Computed values

Task: estimate the r²SCAN+rVV10 result for the band of the symmetric Si-Cl stretch of Cl bonded to Si (one mode per cell) at the reacting site after the step SiH2Cl2(g) → SiHCl2* + H* (at the two atoms of one dimer (bare Ge and bare Ge)) on clean (2 × 1) Ge(001) surface (2.6 nm² cell) (remark: not checked against measurements; the product may have lower forms).
Answer: infrared band strength per cell for out-of-plane polarisation 38 km/mol

Q: What does PBEsol give for the band of the twist of NH2 bonded to two Hf (one mode per cell) at the reacting site after the step N-H* + MoO2Cl2 → N-MoO2Cl* + HCl on aminated monoclinic HfO2(001), with 3.8 bridging NH2 and 3.8 bridging OH per nm² (1.1 nm² cell) (remark: not checked against measurements; the product may have lower forms)?
A: The infrared band strength per cell for out-of-plane polarisation is 0.6 km/mol.

Task: estimate the PBEsol result for the band of the Si-N stretch of NH2 bonded to Si (2 modes per cell) at the reacting site after the step N-H* + Si(nPr)(OMe)3 → N-Si(nPr)(OMe)2* + MeOH on β-Si3N4(0001) with 6.0 NH2/nm² and 6.0 NH/nm² (1.5 nm² cell) (remark: not checked against measurements; the product may have lower forms; rough, from few k-points).
Answer: IR intensity per cell summed over both in-plane directions 220 km/mol

Q: What does r²SCAN+rVV10 give for the band of the rock of CH3 bonded to Si (the highest in wavenumber of 3 such; 2 modes per cell) at the reacting site after the step O-H* + SiMe3(OEt) → O-SiMe2(OEt)* + CH4 on α-cristobalite SiO2(101) with a single-silanol density of 4.9 nm⁻² (1.6 nm² cell) (remark: not checked against measurements; the product may have lower forms)?
A: The infrared band strength per cell for out-of-plane polarisation is 21 km/mol.

Q: What does r²SCAN+rVV10 give for the band of the symmetric C-H stretch of CH3 bonded to N (the higher in wavenumber of 2 such; one mode per cell) at the reacting site after the step Hf(NEtMe)4 → Hf(NEtMe)3* + NEtMe* on clean Si(100)-p(2×2) with buckled dimers (1.2 nm² cell) (remark: not checked against measurements; the product may have lower forms)?
A: The infrared band strength per cell for out-of-plane polarisation is 0.0 km/mol.

Q: What does r²SCAN+rVV10 give for the band of the bend of SiH bonded to two Ge and Si (4 modes per cell) at the reacting site before the step Si-H* + Hf(NMe2)4 → Si-Hf(NMe2)3* + HNMe2 on H-terminated Si0.5Ge0.5(100)-(2×1) (one H per dimer atom) (1.2 nm² cell) (remark: not checked against measurements; one random arrangement of the alloy)?
A: The infrared band strength per cell for out-of-plane polarisation is 0.6 km/mol.

Q: What does rev-vdW-DF2 give for the band of the Si-O stretch of O bonded to Hf and Si (one mode per cell) at the reacting site after the step O-H* + Hf(NMe2)4 → O-Hf(NMe2)3* + HNMe2 on 4H-SiC(0001) with 1 ML of OH atop the surface Si atoms (1.0 nm² cell) (remark: not checked against measurements; an idealized termination; the product may have lower forms)?
A: The infrared band strength per cell for out-of-plane polarisation is 35 km/mol.

Q: What does rev-vdW-DF2 give for the band of the symmetric Mo-Cl stretch of Cl bonded to Mo (mixed with the motion of the slab's own bonds; skeletal bend at Mo bonded to three Cl and two O; one mode per cell) at the reacting site after the step O-MoCl4* + H2O → O-MoCl3(OH)* + HCl (earlier: MoCl5 binds at O-H and loses Cl as HCl) on hydroxylated α-Al2O3(0001) surface with 15.3 bridging OH groups per nm² (1.4 nm² cell) (remark: not checked against measurements; the product may have lower forms; less sure, as it couples to atoms that were held)?
A: The infrared band strength per cell for out-of-plane polarisation is 10 km/mol.

Q: What does rev-vdW-DF2 give for the band of the antisymmetric Ru-C stretch of CH bonded to two C and Ru (the lower in wavenumber of 2 such; one mode per cell) at the reacting site after the step Ru(EtCp)2 → C14H17Ru* + H* (Ru(EtCp)2 dissociates at a C-H bond of an ethyl's CH3) on clean Ir(111) surface (1.0 nm² cell) (remark: not checked against measurements; the product may have lower forms)?
A: The infrared band strength per cell for out-of-plane polarisation is 0.4 km/mol.

Q: What does r²SCAN+rVV10 give for the band of the bend of OH bonded to Ga and W (the higher in wavenumber of 2 such; one mode per cell) at the reacting site before the step O-WF5* + H2O → O-WF4(OH)* + HF (earlier: WF6 binds at O-H and loses F as HF) on amorphous InGaZnO4 with a surface OH density of 6.9 nm⁻² (1.2 nm² cell) (remark: not checked against measurements; one small patch, and a learned potential made the glass)?
A: The infrared band strength per cell for out-of-plane polarisation is 20 km/mol.

Task: estimate the rev-vdW-DF2 result for the band of the twist of NH2 bonded to Mo and N (mixed with the rock of NH2 bonded to Mo and N; one mode per cell) at the reacting site after the step N2H4 → NHNH2* + H* (N2H4 dissociates at a bond to H) on Mo(110) with 0.5 ML O in threefold hollows, (2×1) (1.1 nm² cell) (remark: not checked against measurements; the product may have lower forms).
Answer: infrared band strength per cell for out-of-plane polarisation 0.0 km/mol

Task: estimate the PBEsol result for the band of the C-O stretch of O bonded to C and W (mixed with the umbrella of CH3 bonded to C; the lower in wavenumber of 2 such; 2 modes per cell) at the reacting site after the step Ru(dmbd)(CO)3 → Ru(dmbd)(CO)2* + CO* (dmbd = 2,3-dimethylbutadiene) on clean W(110) surface (1.1 nm² cell) (remark: not checked against measurements; the product may have lower forms).
Answer: infrared band strength per cell for out-of-plane polarisation 6.2 km/mol

Task: estimate the rev-vdW-DF2 result for the band of the antisymmetric C-H stretch of CH3 bonded to Si (6 modes per cell) at the reacting site after the step SiMe3(NMe2) → SiMe3* + NMe2* on bare (-111) surface of monoclinic ZrO2 (1.3 nm² cell) (remark: not checked against measurements; the product may have lower forms).
Answer: infrared band strength per cell for out-of-plane polarisation 22 km/mol